compound, space group, system, functional, result
orthorhombic CdSbS2Cl, #62, -, r2SCAN with HSE06 band edges, p-type pinning level above the valence band edge 0.65 eV; n-type pinning energy below the conduction band minimum 0.64 eV
(110)-oriented orthorhombic BaMn3(PO4)3 surface, #74, "terminated by a half-occupied layer of Mn over O, from the bulk band edges", HSE06 hybrid DFT, ionization potential 6.27 eV